Simulation summary

| compound | symmetry | method | bulk elastic modulus [GPa] |
|---|---|---|---|
| orthorhombic CrV₂W | Immm | r²SCAN | 245 |